[GFN1-xTB (tight binding)] SiGe in Pmma, neutral Si interstitial, 32-atom cell: theoretical ε(lowest unoccupied) − ε(highest occupied) = 0.000 eV
[GFN1-xTB (tight binding)] Ge7Si3 in R3m, P_{Si} (site 2 of 3), 1/12 substitution: theoretical ε(lowest unoccupied) − ε(highest occupied) = 0.000 eV
[PBE+D3(BJ)] Ga3PAs2 in P3m1, Bi_{As} (site 1 of 2), biaxially strained by +0.5% in the (0001) plane ({111} in cubic notation), 25% replaced by bismuth: theoretical ε(lowest unoccupied) − ε(highest occupied) = 0.000 eV
[GGA-PBEsol] TaNbP2 in Imm2, Hf_{Ta}, doped with 11.1% hafnium: theoretical ε(lowest unoccupied) − ε(highest occupied) = 0.000 eV
[GGA-PBEsol] In2AlGaAs3Sb in Pm, neutral V_{Sb}, supercell of 32 atoms: theoretical ε(lowest unoccupied) − ε(highest occupied) = 0.000 eV
[HSE] In4P2AsSb in P1, Sn_{Sb}, 1/4 substitution (remark: doubtful: the step to a band edge, which was taken from another method's bands, may not hold here): theoretical ε(lowest unoccupied) − ε(highest occupied) = 0.000 eV
[GGA-PBEsol] GeSi11 in P3m1, Sb substituting for Ge, 1 in 4: theoretical ε(lowest unoccupied) − ε(highest occupied) = 0.000 eV
[GGA-PBE] HfZr2S2Se4 in P3m1: theoretical ε(lowest unoccupied) − ε(highest occupied) = 0.132 eV